compound & symmetry & system & functional & long-wave refractive index by independent particles on HSE06's bands & long-wave birefringence by independent particles on HSE06's bands & expt. \\
\hline
MoO$_3$ & Pmc2$_1$ & wavelength: 193 & HSE06 with independent particles, at long wavelengths & 2.27 & 0.219 & MoO3 (Pnma): refractive index = 2.3 \\
F$_5$KPd & P2$_1$2$_1$2$_1$ & wavelength: 193 & HSE06 with independent particles, at long wavelengths & 1.69 & 0.024 & - \\
At$_6$Li$_3$Lu & C2/m & wavelength: 193 & HSE06 with independent particles, at long wavelengths & 2.19 & 0.019 & - \\
SZn & P6$_3$/mmc & wavelength: 193 & HSE06 with independent particles, at long wavelengths & 2.28 & 0.023 & SZn (sphalerite, F-43m): refractive index = 2.368 (visible); SZn (wurtzite, P63mc): size of the birefringence = 0.004 (single crystal, at 1400 nm) \\
CdMg$_3$S$_4$ & Pm$\bar{3}$m & wavelength: 193 & HSE06 with independent particles, at long wavelengths & 2.33 & 0.000 & - \\
Al$_4$GeSiTe$_2$ & I$\bar{4}$2m & wavelength: 248 & HSE06 with independent particles, at long wavelengths & 3.03 & 0.034 & - \\
scheelite-type MoO$_4$Pb & - & wavelength: 589 & HSE06 with independent particles, at long wavelengths & 2.21 & 0.070 & refractive index = 2.39 (at 633 nm), size of the birefringence = 0.12 (wulfenite, single crystal, at 589 nm) \\
GaIrPtS$_2$Sn & P2$_1$ & wavelength: 248 & HSE06 with independent particles, at long wavelengths & 3.70 & 0.174 & - \\